HSE06 ΔSCF on r2SCAN+rVV10 geometries predicts that a surface O atom (bonded to Si, and to Si of the adsorbate; 0.4 Å below the adsorbate-free surface's top heavy atom) beside the adsorbed product of the step O-H* + Si(OEt)4 → O-Si(OEt)3* + EtOH on (101) face of alpha-cristobalite SiO₂ carrying 4.9 hydroxyls per square nanometre as single silanols (adsorption density 0.61 nm⁻²) (remark: its lab check passed, but had no case like this; the product may have lower forms) has an O 1s core-electron binding energy (CEBE) from the adsorbate-free substrate's vacuum level on a scale anchored to one measured line of 537.99 eV and an O 1s CLS relative to the substrate component of 0.04 eV.